Substitutional Ni on the Cu site in Cu$_2$CdGeSe$_2$S$_2$ (Fmm2) (in the growth that favours it most) was studied in r2SCAN with HSE06 band edges, where its energy of defect formation with the Fermi level at the gap centre equals 0.70 eV.
Within r2SCAN with HSE06 band edges, substitutional Ho on the In site in Cu$_2$ScInO$_4$ (P$\bar{3}$m1) (in the growth that favours it most) is found to have an energy of defect formation with the Fermi level at the gap centre of 0.47 eV.